When the reaction Ru(EtCp)(NC4H4) → C11H12NRu* + H* (by C-H scission, on the surface's metal atoms; Ru(EtCp)(NC4H4) = (ethylcyclopentadienyl)(pyrrolyl)ruthenium) on clean TiN(100) surface (1.16 nm² cell) is calculated with rev-vdW-DF2//r2SCAN+rVV10 (remark: r2SCAN+rVV10 missed its lab check on barriers; a structure isn't fully relaxed), the transition-state energy (relative to the separated reactants) is -0.28 eV and the largest barrier from a minimum on the path itself is 2.04 eV.
We ran r2SCAN+rVV10 on TaCl5 adsorbed on a full inhibitor layer of butanethiol (bound by BuSH → C4H9S* + ½ H2; 5.7 per nm²) on clean (0001) surface of ruthenium (1.57 nm² cell) (remark: not checked against measurements) and found that its molecular adsorption energy (negative if bound) is -0.66 eV.
We ran transition-state theory on rev-vdW-DF2//r2SCAN+rVV10 on the reaction C8H18O3P* + H2O → OctPO3H2 + OH* at a full inhibitor layer of octylphosphonic acid (bound by OctPO3H2 → PC8H18O3* + ½ H2; 5.4 per nm²) on clean (111) surface of copper (1.48 nm² cell, gas at 10 Pa) (remark: r2SCAN+rVV10 missed its lab check on layers' densities and losses; a higher saddle may lie on the way; an unconfirmed saddle; other bonds change too; with estimated vibrations) and found that its log10 of the reverse rate constant in s⁻¹ (250 °C) is 13.0 and its log10 of the reaction probability per collision (250 °C) is -9.7.
When the reaction C4H9S* → C4H8 + S* + H* at a full inhibitor layer of butanethiol (bound by BuSH + OH* → C4H9S* + H2O; 3.8 per nm²) on m-HfO2(-111) with surface hydroxyls present as bridging OH (2.3 nm⁻²) and terminal OH (2.3 nm⁻²) (1.31 nm² cell) is calculated with HSE06-D3(BJ)//r2SCAN+rVV10 (remark: r2SCAN+rVV10 missed its lab check on layers' densities and losses), the activation barrier is 2.95 eV, the reaction energy (to the adsorbed products) is 2.01 eV, the reaction energy (to the separated products) is 2.75 eV and the desorption energy of the gaseous product is 0.74 eV.
We ran transition-state theory on HSE06-D3(BJ)//r2SCAN+rVV10 on the reaction Ru(tmm)(CO)3 → Ru(tmm)(CO)2* + CO (Ru(tmm)(CO)3 = tricarbonyl(trimethylenemethane)ruthenium) at a full inhibitor layer of octylphosphonic acid (bound by OctPO3H2 + OH* → PC8H18O3* + H2O; 4.1 per nm²), less one molecule per cell, on amorphous SiO2 with 4.1 OH per nm² (1.45 nm² cell, gas at 10 Pa) (remark: not checked against measurements; a higher saddle may lie on the way; from a constrained structure, not a true saddle; one patch of a glass that a learned potential made; the reference layer relaxed to a lower form; the slab has a lower form; with estimated vibrations) and found that its log10 of the rate constant of the reaction from the adsorbed state in s⁻¹ (250 °C) is -11.7.
When the reaction MoCl5 → MoCl4* + Cl* at a full inhibitor layer of (dimethylamino)trimethylsilane (bound by SiMe3(NMe2) → SiC3H9* + C2H6N*; 1.2 per nm²) on W(110), with half a layer of O in threefold hollows (2×1) (1.70 nm² cell) is calculated with optB88-vdW//r2SCAN+rVV10 (remark: not checked against measurements; its electronic state is in doubt), the reaction energy (from the separated reactants to the adsorbed products) is -2.21 eV.
When MoO2Cl2 adsorbed on a full inhibitor layer of iodoethane (bound by EtI → C2H5* + I*; 2.6 per nm²), less one molecule per cell, on bare Mo(110) (1.54 nm² cell) is calculated with transition-state theory on rev-vdW-DF2//r2SCAN+rVV10 (remark: not checked against measurements; its electronic state is in doubt; with estimated vibrations), the Arrhenius activation energy of molecular desorption (400 °C) is 3.19 eV, the log10 of the rate constant of molecular desorption in s⁻¹ (250 °C) is -12.6, the log10 of the rate constant of molecular desorption in s⁻¹ (400 °C) is -5.7 and the log10 of the rate constant of molecular desorption in s⁻¹ (550 °C) is -1.4.